DFT results

LAK on r2SCAN geometries run on amorphous phase of In-Ga-Zn-O with 1:3:6 cation stoichiometry, O atom (bonded to 1 In and 3 Zn; 3.39 Å from the defect) at interstitial H (charge +1; as a hydroxyl; nearest metals Zn at 2.5 Å, In at 2.5 Å, Zn at 2.8 Å, In at 2.8 Å and Zn at 2.8 Å) (remark: such values missed their lab check; a learned potential made the glass) finished: ¹⁷O NMR quadrupolar coupling parameter C_Q = -2.22 MHz
r2SCAN meta-GGA run on amorphous In-Ga-Zn oxide (In:Ga:Zn = 1:1:4), O atom (bonded to 1 Ga and 3 Zn; 2.84 Å from the defect) at an O vacancy (charge 0; the missing O was bonded to 1 In and 3 Zn; nearest metals Zn at 1.5 Å, Zn at 1.7 Å, Zn at 1.8 Å, In at 2.3 Å and Zn at 3.3 Å) (remark: such values missed their lab check; a learned potential made the glass) finished: ¹⁷O NMR quadrupolar coupling parameter C_Q = -2.80 MHz, quadrupole asymmetry parameter η = 0.88
LAK on r2SCAN geometries run on amorphous phase of InGaZnO₄ (270 K/ps quench), O atom (bonded to 2 In and 1 Ga; 2.49 Å from the defect) at interstitial H (charge -1; as a hydroxyl; nearest metals Zn at 2.1 Å, Ga at 2.3 Å, Ga at 2.5 Å, In at 2.9 Å and In at 3.2 Å) (remark: such values missed their lab check; a learned potential made the glass; metals trap two of the electrons, and in HSE06 such forms are almost never as stable as charge +1; includes a lasting rearrangement of the glass) finished: ¹⁷O NMR quadrupolar coupling parameter C_Q = 4.84 MHz
LAK on r2SCAN geometries run on amorphous phase of In-Ga-Zn-O with 5:1:3 cation stoichiometry, O atom (bonded to 4 In; 3.90 Å from the defect) at an O vacancy (charge 0; the missing O was bonded to 4 In; nearest metals In at 1.8 Å, In at 2.2 Å, In at 2.3 Å, In at 2.5 Å and In at 3.7 Å) (remark: such values missed their lab check; a learned potential made the glass) finished: ¹⁷O NMR quadrupolar coupling parameter C_Q = 2.12 MHz